{"formula": "ZrCoSi₃", "sg": "Cmmm", "case": "v_Co⁰, 50-atom supercell, elemental reference states", "xc": "DFT (PBEsol)", "formation energy [eV]": 1.63}
{"formula": "Mg₁₄GaSn", "sg": "P-6m2", "case": "Sn_Mg⁰ (next to 1 Ga, 10 Mg and 1 Sn), 32-atom supercell, elemental reference states", "xc": "SCAN", "remark": "doubtful: it includes the strain energy of another functional's geometry", "formation energy [eV]": -0.29}
{"formula": "InGa3Al2Sb6", "sg": "C2", "case": "neutral Sb-on-Ga antisite (site 1 of 3), 36-atom cell, from the pure elements", "xc": "PET-OMat-S (machine-learned potential)", "formation energy [eV]": 1.40}
{"formula": "Cs₂NaTiF₆", "sg": "Fm-3m", "case": "Tiᵢ⁰, 30-atom supercell, elemental reference states", "xc": "DFT (PBEsol)", "formation energy [eV]": 4.15}